{"formula": "WCoP", "sg": "Pnma", "xc": "DFT (PBEsol)", "DOS within ~0.4 eV of E_F [states/eV per atom]": 0.617}
{"formula": "InAgO", "sg": "Cmme", "xc": "SCAN", "DOS within ~0.4 eV of E_F [states/eV per atom]": 0.116}
{"formula": "Sn2CuAu", "sg": "R3", "case": "+2% (0001) biaxial strain", "xc": "DFT (r2SCAN)", "DOS within ~0.4 eV of E_F [states/eV per atom]": 0.350, "E(ε) − E(0) [meV atom⁻¹]": 7.899, "mean in-plane stress (negative in compression) [GPa]": 3.159}
{"formula": "TaHfSi", "sg": "Pnma", "case": "with the lattice vectors of HfMoSi", "xc": "TPSS", "DOS within ~0.4 eV of E_F [states/eV per atom]": 0.486}
{"formula": "CoReP", "sg": "Pnma", "case": "under +1.12% shear between [010] and [100]", "xc": "DFT (PBEsol)", "DOS within ~0.4 eV of E_F [states/eV per atom]": 0.813}
{"formula": "Hf3Ni2Si3", "sg": "Cmcm", "case": "-2% biaxial strain in the (001) plane", "xc": "DFT (r2SCAN)", "DOS within ~0.4 eV of E_F [states/eV per atom]": 0.465}
{"formula": "AlB3N3P", "sg": "Cm", "case": "-1.5% uniaxial strain along [001]", "xc": "DFT-LDA", "DOS within ~0.4 eV of E_F [states/eV per atom]": 0.113, "E(ε) − E(0) [meV atom⁻¹]": 2.173, "uniaxial stress σ (positive in tension) [GPa]": -4.915}
{"formula": "V4HfC3", "sg": "P63/mmc", "xc": "SCAN", "DOS within ~0.4 eV of E_F [states/eV per atom]": 0.675}
{"formula": "MnFe2Ni9", "sg": "Cmmm", "case": "+3% biaxial strain in the (100) plane, other dimensions held", "xc": "DFT (PBEsol)", "DOS within ~0.4 eV of E_F [states/eV per atom]": 0.854, "spin polarisation near the Fermi level [%]": -40.30, "highest spin moment of any atom [μ_B]": 3.353, "E(ε) − E(0) [meV atom⁻¹]": 28.43, "mean in-plane stress (negative in compression) [GPa]": 13.17}
{"formula": "MgCa", "sg": "R-3m", "case": "ordered R-3m structure", "xc": "DFT (PBEsol)", "DOS within ~0.4 eV of E_F [states/eV per atom]": 0.949}
{"formula": "Cu2Sb-type Mn2Sb", "case": "+3% strain along the [001] axis, no transverse cell relaxation", "experiment": "unstrained Mn2Sb (Cu2Sb type, P4/nmm): ordered moment 2.13 μB (for Mn, M(I) site)", "xc": "DFT (PBEsol)", "DOS within ~0.4 eV of E_F [states/eV per atom]": 0.868, "highest spin moment of any atom [μ_B]": 3.313}
{"formula": "InMo6S8 Chevrel phase", "case": "-1.5% (0001) biaxial strain", "xc": "DFT (PBEsol)", "remark": "doubtful", "DOS within ~0.4 eV of E_F [states/eV per atom]": 0.532}
{"formula": "orthorhombic Cu3LaBa2O7", "case": "+1.6% (001) biaxial strain", "xc": "DFT (r2SCAN)", "remark": "doubtful", "DOS within ~0.4 eV of E_F [states/eV per atom]": 0.312}
{"formula": "FeBe12", "sg": "I4/mmm", "case": "with the lattice vectors of Be12Ti", "xc": "DFT-LDA", "DOS within ~0.4 eV of E_F [states/eV per atom]": 0.231, "highest spin moment of any atom [μ_B]": 0.000}
{"formula": "TiCo6Ge6", "sg": "P6/mmm", "xc": "WC", "DOS within ~0.4 eV of E_F [states/eV per atom]": 0.754}
{"formula": "CoMgTe4", "sg": "P21/c", "xc": "DFT (PBE)", "DOS within ~0.4 eV of E_F [states/eV per atom]": 0.362, "spin polarisation near the Fermi level [%]": 35.80, "highest spin moment of any atom [μ_B]": 0.846}
{"formula": "Fe5Si3", "sg": "P63/mcm", "experiment": "ordered moment 1.05 μB (Mn5Si3 type, for Fe, one of two inequivalent Fe sites)", "xc": "DFT (r2SCAN)", "DOS within ~0.4 eV of E_F [states/eV per atom]": 0.659, "spin polarisation near the Fermi level [%]": -59.21, "highest spin moment of any atom [μ_B]": 2.272}
{"formula": "VMo3S4Se4", "sg": "P3m1", "case": "+1% (0001) biaxial strain", "xc": "rSCAN", "DOS within ~0.4 eV of E_F [states/eV per atom]": 0.081, "spin polarisation near the Fermi level [%]": -28.04, "highest spin moment of any atom [μ_B]": 1.004}
{"formula": "CoMnZr12Te4", "sg": "P-62m", "case": "+1% (0001) biaxial strain", "xc": "DFT (PBE)", "DOS within ~0.4 eV of E_F [states/eV per atom]": 0.789}
{"formula": "Ge3Si2C7", "sg": "Cm", "case": "+2.4% (100) biaxial strain", "xc": "DFT (r2SCAN)", "DOS within ~0.4 eV of E_F [states/eV per atom]": 0.175}
{"formula": "Ru3Sr2BaO9", "sg": "Cmmm", "case": "-4.5% (100) biaxial strain", "xc": "MS2", "remark": "doubtful: the cell isn't fully relaxed", "DOS within ~0.4 eV of E_F [states/eV per atom]": 0.402, "spin polarisation near the Fermi level [%]": -27.25, "highest spin moment of any atom [μ_B]": 1.277, "E(ε) − E(0) [meV atom⁻¹]": 60.04, "mean in-plane stress (negative in compression) [GPa]": -16.80}
{"formula": "ordered Ta0.5Nb0.5C", "sg": "P3m1", "xc": "SCAN", "DOS within ~0.4 eV of E_F [states/eV per atom]": 0.309}
{"formula": "Nb5TiN6", "sg": "P-6m2", "xc": "DFT (r2SCAN)", "DOS within ~0.4 eV of E_F [states/eV per atom]": 0.263}
{"formula": "MoTaHfC3", "sg": "C2/m", "xc": "vdW-DF-cx", "DOS within ~0.4 eV of E_F [states/eV per atom]": 0.380, "energy relative to the ordered Imm2 structure [meV atom⁻¹]": -5.553}
{"formula": "SnWTe4", "sg": "Pmn21", "xc": "DFT-LDA", "DOS within ~0.4 eV of E_F [states/eV per atom]": 0.546}
{"formula": "ordered CuS0.5Se0.5", "sg": "P-6m2", "case": "6 GPa", "xc": "WC", "DOS within ~0.4 eV of E_F [states/eV per atom]": 0.318}
{"formula": "VMn3Ag2O8", "sg": "R-3m", "xc": "DFT (r2SCAN)", "DOS within ~0.4 eV of E_F [states/eV per atom]": 0.307, "spin polarisation near the Fermi level [%]": 90.54, "highest spin moment of any atom [μ_B]": 3.383}
{"formula": "Mo3Nb2HfN6", "sg": "P3m1", "case": "+3% strain along the [1-100] axis, no transverse cell relaxation", "xc": "DFT (PBEsol)", "DOS within ~0.4 eV of E_F [states/eV per atom]": 0.397, "E(ε) − E(0) [meV atom⁻¹]": 14.24, "uniaxial stress σ (positive in tension) [GPa]": 14.68}
{"formula": "Ta5P6", "sg": "P63/mcm", "xc": "DFT (PBE)", "DOS within ~0.4 eV of E_F [states/eV per atom]": 0.418}
{"formula": "Mo2WTaSe8", "sg": "P3m1", "xc": "optB88-vdW", "DOS within ~0.4 eV of E_F [states/eV per atom]": 0.199}
{"formula": "Ti2NbN3", "sg": "Pmmm", "xc": "rSCAN", "DOS within ~0.4 eV of E_F [states/eV per atom]": 0.430}
{"formula": "In9Ni4La11", "sg": "Cmmm", "case": "under +2.25% shear between [001] and [010]", "xc": "r2SCAN+SOC", "DOS within ~0.4 eV of E_F [states/eV per atom]": 0.642}